Computed values

Calculations on HgZn2S3 (C2) with PET-OMat-S (machine-learned potential) (remark: without LO-TO splitting) yield an ω_max(Γ) of 343 cm-1. Calculations on La4PAsSb2 (P2/m) (uniaxial [001] strain of +1%, laterally clamped) with PET-OMat-S (machine-learned potential) (remark: without LO-TO splitting) yield an ω_max(Γ) of 196 cm-1. With r²SCAN, we obtain for Ca2HfZrSbP3 (Pm) (+1% (001) biaxial strain) (remark: without LO-TO splitting) an ω_max(Γ) of 310 cm-1. With rVV10, we obtain for SiSSe (Ima2) (-1% (010) biaxial strain) (remark: doubtful: it relaxed to a cell whose proportions differ from the given one's by over 8%; without LO-TO splitting) an ω_max(Γ) of 555 cm-1.